SevenNet-l3i5 (machine-learned potential) predicts that the (10-10) surface of BaO [P63/mmc] (15.6 Å film) has a specific surface energy of 0.42 J m-2. BEEF-vdW gives the (111) surface of vacancy-ordered double perovskite Rb$_2$ZrCl$_6$ (d$_{slab}$ = 5.8 Å) (remark: doubtful: it includes the strain energy of another functional's geometry) a specific surface energy of 0.13 J m-2. GAM predicts that the (010) surface of InGa3AlSb5 [Cm] (6.6 Å film) (remark: doubtful: it includes the strain energy of another functional's geometry) has a specific surface energy of 0.39 J m-2. r²SCAN+SOC gives the (001) surface of Ba$_3$Au$_2$Ge$_4$ [C2/m] (d$_{slab}$ = 9.0 Å) (remark: doubtful: it includes the strain energy of another functional's geometry) a specific surface energy of 0.74 J m-2. DFT-PBEsol predicts that the (001) surface of wolframite-type GaTaO4 [P2/c] (7.4 Å film) has a specific surface energy of 1.54 J m-2. DFT-r2SCAN predicts that the (100) surface of SrAl$_2$Te$_4$ [I422] (d$_{slab}$ = 12.3 Å) has a specific surface energy of 0.19 J m-2. DFT-PBEsol predicts that the (100) surface of BaNiSnGe2 [I4mm] (9.1 Å film) has a specific surface energy of 0.77 J m-2. MS-B86bl gives the (10-10) surface of Hf2Fe3Sn [P63/mmc] (8.8 Å film) (remark: doubtful: it includes the strain energy of another functional's geometry) a specific surface energy of 2.41 J m-2.